Simulation summary

the actinium palladium oxide Ac3PdO6 (No. 2) was studied in r2SCAN shifted to the HSE06 gap, where its direct absorption at 589 nm equals 12 per μm.
Within r2SCAN+rVV10 shifted to the HSE06 gap, the francium rubidium telluride FrRbTe5 (No. 8) is found to have a direct absorption at 589 nm of 26 per μm.
Within r2SCAN+rVV10 shifted to the HSE06 gap, ordered ZrBr0.5Cl2.5 (No. 38) is found to have a direct absorption at 589 nm of 26 per μm.
Within r2SCAN+rVV10 shifted to the HSE06 gap, the potassium nickel arsenide K4NiAs2 (No. 166) is found to have a direct absorption at 589 nm of 19 per μm.